First-principles data

[r²SCAN+rVV10] shorted capacitor of polar (Pca21) Hf0.5Zr0.5O2 (001) on Ti-ended TiN(111) and under Ta-ended TaN(111), 8 cation planes thick, ordered alloy, rock-salt TiN and rock-salt TaN strained to fit the film, abrupt single-domain model, polarization counted from cubic fluorite, polarized toward the top interface, at the interface that the polarization points toward (remark: not checked against measurements): areal density of contacts from the film's O to the electrode's Ta = 10.1 per nm², shortest length of contacts from the film's O to the electrode's Ta = 2.00 Å, mean length of contacts from the film's O to the electrode's Ta = 2.13 Å, areal density of contacts from the film's Zr to the electrode's Ta = 15.1 per nm², shortest length of contacts from the film's Zr to the electrode's Ta = 2.89 Å, mean length of contacts from the film's Zr to the electrode's Ta = 3.31 Å